DFT results

Crystal & Symmetry & Case & Method & Energy relative to the unstrained structure [meV per atom] & Axial stress under uniaxial loading (tensile positive) [GPa] \\
\hline
TiMoS$_4$ & P$\bar{6}$m2 & under uniaxial strain of -1.5% in the [1$\bar{1}$00] direction & rev-vdW-DF2 & 2.209 & -2.469 \\